First-principles data

Compound	Symmetry	Case	Functional	Remark	Result
GeAs2Te4	R-3m	Au substituting for Ge, 1 in 4	mBEEF	doubtful: it includes the strain energy of another functional's geometry	substitution energy 0.23 eV
Rb2NaRhF6 (110) surface	#225	9.0 Å thin film	LDA	doubtful: it includes the strain energy of another functional's geometry	E_surf 0.62 J m-2